Calculated properties

Compound, Symmetry, Case, Method, Remark, Result
gas-phase reaction Ru(C2H5)Cp(CO) + B(OH)(OSiH3)2 → RuH(OB(OSiH3)2)(C2H5)Cp(CO), -, second reactant: a molecular model of boron's hydroxyl; surface modeled: silica, PBE0-D3(BJ)//ωB97X-D3(BJ), not checked against measurements, "Δ‡H at 298 K (singlet PES, referenced to separated reactants) 81.0 kJ/mol"
"indium gallium oxide (amorphous, 1 In per 1 Ga)", -, "O atom (bonded to 3 In and 1 Ga; 2.99 Å from the defect) at an O vacancy (charge +2; the missing O was bonded to 1 In and 2 Ga; nearest metals Ga at 1.8 Å, In at 2.3 Å, Ga at 2.7 Å, Ga at 2.8 Å and In at 3.2 Å)", DFT-r2SCAN, such values missed their lab check; a learned potential made the glass; includes a lasting rearrangement of the glass, ¹⁷O quadrupole coupling C_Q (eQV_zz/h) 2.18 MHz; EFG asymmetry parameter η 0.88
"a-SiCN:H (21 at.% H, Si46N32C26H28)", -, "one NH3 molecule, energetically preferred site in one glass model, centered 2.33 Å from the nearest atom of the unperturbed network, closest approach N–H at 2.18 Å, guest at rest", r2SCAN+rVV10, "the glass is a bond-switching model; for the intact gas, which may also react with the glass", highest harmonic eigenfrequency of the guest with the glass immobilised 3530 cm⁻¹; 2nd highest harmonic vibrational wavenumber of the guest in the rigid glass 3510 cm⁻¹; harmonic vibrational frequency of the guest's 3rd highest mode with the glass atoms frozen 3410 cm⁻¹; 4th highest harmonic vibrational wavenumber of the guest in the rigid glass 1640 cm⁻¹; 5th highest harmonic vibrational wavenumber of the guest in the rigid glass 1630 cm⁻¹; 6th highest harmonic vibrational wavenumber of the guest in the rigid glass 1110 cm⁻¹
gaseous InEt2(hmds)⁺, -, "doublet, cation of: (bis(trimethylsilyl)amido)diethylindium (INCA-1)", ωB97X-D3(BJ), -, zero point energy (ZPE) 9.799 eV
amorphous In-Ga-Zn oxide (In:Ga:Zn = 1:3:6), -, "Zn atom (neighbours O at 1.96, 1.98, 2.01 and 2.05 Å; nearest metal Zn at 3.05 Å; 2.05 Å from the defect) at an O vacancy (charge +2; the missing O was bonded to 1 Ga and 3 Zn; nearest metals Zn at 2.1 Å, Zn at 2.4 Å, Ga at 2.5 Å, Ga at 2.9 Å and Zn at 3.2 Å)", DFT-r2SCAN, "such values missed their lab check; a learned potential made the glass; the structure isn't a minimum in HSE06; includes a lasting rearrangement of the glass; the sign means little, as η is near 1", C_Q(⁶⁷Zn) -12.5 MHz; EFG asymmetry parameter η 0.99
Al vacancy on Al/Ta-terminated D022 Al3Ta(112), -, bulk-truncated surface, r2SCAN + transition-state theory with r2SCAN vibrations, this method missed its lab check on pure metals' adatoms; its lowest form is Ta vacancy plus Ta on Al's site, "log₁₀(D_⊥ / cm² s⁻¹) of the defect at 300 °C, perpendicular to [11-1] -17.6; log₁₀ δD (surface mass transport, cm³/s, 100 °C, across [11-1], stoichiometric) -50.3; log₁₀ δD (surface mass transport, cm³/s, 300 °C, across [11-1], stoichiometric) -35.8; log₁₀ δD (surface mass transport, cm³/s, 400 °C, across [11-1], stoichiometric) -31.8"
clean Ru(0001), -, "surface Ru atom (bonded to H and 9 Ru, and to C of the adsorbate; 0.1 Å above the adsorbate-free surface's top heavy atom) beside the adsorbed product of the step OMe* → H2C=O* + H* (earlier: OMe is adsorbed alone), adsorbed at an areal density of 0.99/nm²", PBEsol ΔSCF on r2SCAN+rVV10 geometries, the product may have lower forms, "binding energy of the Ru 3d5/2 photoemission line (zero at the Fermi level, calibrated using one measured line) 279.68 eV; Ru 3d5/2 chemical shift referenced to the substrate's own Ru 3d5/2 line -0.31 eV"
gas-phase reaction SiBr2I⁻ → SiBrI + Br⁻, -, -, ωB97M-V//ωB97X-D3(BJ), not checked against measurements, ΔE_diss(0 K) 2.10 eV
ZnTe, -, Ni replacing Zn (Ni_{Zn}), r2SCAN+rVV10 with HSE06 band edges, a charge may not be stable; this method missed its lab check, lower limit of the stable charge states -2 e
"Cl-capped silicon (100)-(2×1) surface, one Cl on each atom of the dimers", -, "(dimethylamino)trimethylsilane adsorbed, lateral cell area 1.18 nm², under 10 Pa of gas", transition-state theory on r2SCAN+rVV10, not checked against measurements, "log10 of the equilibrium fractional coverage of the molecular (non-dissociated) precursor state at 250 °C, ignoring its reactions -9.1"
amorphous InGaZnO_x (In/Ga/Zn molar ratio 1/4/1), -, "O atom (neighbours Ga at 1.90 Å (which has 4 O), Ga at 1.91 Å (3 O), Zn at 2.07 Å (3 O), Zn at 2.20 Å (4 O); 2.7 Å from the defect) at an O vacancy holding one H (charge 0; as H on metal; the missing O was bonded to 1 In, 1 Ga and 2 Zn; nearest metals Zn at 1.7 Å, Zn at 1.9 Å, Ga at 2.2 Å, In at 2.4 Å and Ga at 3.5 Å)", LAK on r2SCAN geometries, a learned potential made the glass; this form is never the stable one in HSE06, integrated s spin density within the atom's PAW sphere 0.009 electrons; p-orbital spin population in the atom's PAW sphere 0.057 electrons
monoclinic ZrO2, P2_1/c, "C replacing O next to Ta replacing Zr (C_{O}–Ta_{Zr}), charge -1, at a 4-fold site of O, C1 symmetry, local vibrational mode: the only one, mainly a stretch of Ta-C", DFT-r2SCAN, -, fractional contribution of the defect's carbon atom to the kinetic energy of the mode 0.81
gaseous IrFCl, -, name: chlorofluoroiridium, ωB97M-V//ωB97X-D3(BJ), -, proportion of Ir 5d character in the extra electron's orbital in the optimised anion structure 97 %; RMS radius of the excess-electron orbital in the relaxed anion 1.1 angstrom
clean Mo(110), -, "N atom (bonded to 3 Mo of the surface) of adsorbed atomic N, adsorbed at an areal density of 0.89/nm²", PBEsol ΔSCF on r2SCAN+rVV10 geometries, not checked against measurements, "N 1s chemical shift from nitrogen bonded to 3 H in the free NH3 molecule, vacuum-referenced by adding the adsorbate-free surface's work function -4.12 eV"
hexagonal Zr2NiP2, P6_3/mmc, r2SCAN-relaxed structure, LAK, -, "specific Sharvin conductance, (0001) plane 0.156 ×10¹⁵ S/m²; specific Sharvin conductance, (10-10) plane 0.175 ×10¹⁵ S/m²; specific Sharvin conductance, (11-20) plane 0.171 ×10¹⁵ S/m²; specific Sharvin conductance, (10-11) plane 0.174 ×10¹⁵ S/m²"
nitrogen incorporated in place of oxygen in the amorphous InGaZnO4 network, -, "O site, original bond lengths 1.83 Å (Ga), 1.93 Å (Zn), 1.96 Å (Zn), Fermi energy at the CBM, relative to ½N2 and ½O2", DFT-HSE06, "a learned potential made the glass; not checked against measurements, and a related check on crystals missed; a single hole may be bound too weakly; one site in one model", E_f (q = 0) 4.35 eV
gas-phase reaction PMe2(OH) → PMe2 + OH, -, -, a collision-limit estimate on CCSD(T)//PBE0-D3(BJ), not checked against measurements, upper limit of log10 k∞ (k∞ in s⁻¹) at 200 °C -26.1; upper limit of log10 k∞ (k∞ in s⁻¹) at 300 °C -18.4; upper limit of log10 k∞ (k∞ in s⁻¹) at 400 °C -13.0
P_i at the Σ9(114)[1-10] STGB in bcc W, -, "phosphorus at an areal density of one atom per 0.21 nm² of interface, tensile loading normal to the interface at 0 K, no transverse strain allowed, 34-site bicrystal with a minimum width of 4.5 Å and interfaces 13 Å apart", DFT-r2SCAN, not checked against measurements; usually a few % past an instability, theoretical tensile strength from the maximum of the normal stress–strain curve 28.9 GPa
hydroxylated (-111) face of monoclinic-phase HfO2 with singly coordinated OH at 2.3 nm⁻² and bridging OH at 2.3 nm⁻², -, "band of the Mo-C stretch of C bonded to Mo and O (one mode per cell) at the reacting site after the step Mo(CO)6 → Mo(CO)5* + CO, 1.3 nm² supercell", r2SCAN+rVV10, such values missed their lab check in r2SCAN+rVV10; the product may have lower forms, wave number (harmonic) 480 cm⁻¹; harmonic wavenumber ν̃ of the deuterated analogue (D instead of H) 480 cm⁻¹
gas-phase reaction WCl5 + cyclo[NHSiH2NHSiH2] → W(NHSiH2NHSiH2Cl)Cl4, -, second reactant: a molecular model of a silazane ring of two Si; surface modeled: silicon nitride, ωB97M-V//ωB97X-D3(BJ), not checked against measurements; a structure keeps a stray imaginary mode; strong spin-orbit coupling is left out, "ΔH_r(T = 298 K) -162.3 kJ/mol; Δ_rG(100 °C, 1 bar) -104.0 kJ/mol; Δ_rG(200 °C, 1 bar) -87.2 kJ/mol; Δ_rG(300 °C, 1 bar) -70.4 kJ/mol; Δ_rG(400 °C, 1 bar) -53.6 kJ/mol"
the reaction Mo(HF)NF5* → MoNF5* + HF* on Mo/N-terminated β-Mo2N(001), -, -, harmonic transition-state theory on RPBE//rev-vdW-DF2, "no saddle, as the path falls straight to the products; a reactant or product has no intact minimum", "log10 of the reverse rate coefficient in s⁻¹ per surface site at 300 °C, for unit coverages of the reacting species 9.0"
α-cristobalite SiO2(101) with 4.9 single silanols per nm², -, "loss peak (mostly the O-H stretch of weakly hydrogen-bonded OH bonded to Si) in the infrared difference spectrum (after less before, reacting groups only, field normal to the surface, 20 cm-1 line width) of the step O-H* + SiMe2(NMe2)2 → O-SiMe(NMe2)2* + CH4, 1.6 nm² cell", r2SCAN+rVV10, such values missed their lab check in r2SCAN+rVV10; the product may have lower forms, wave number (harmonic) 3697 cm⁻¹
surface reaction Ta(NH2)I2(a) → Ta(NH2)I(a) + I(a) on the N termination of ε-TaN(10-11), -, -, optB88-vdW//rev-vdW-DF2, the same calculation in rev-vdW-DF2 missed its lab check, barrier height from the adsorbed reactant to the transition state 0.18 eV
gas-phase addition pathway from MoO2Cl2 + HCHO to Mo(HCOO)(OH)Cl2, -, -, PW6B95-D3(BJ)//ωB97X-D3(BJ), not checked against measurements, relative enthalpy ΔH of the singlet TS in step 2 of 2 at 298 K (separated reactants as zero) 185.7 kJ/mol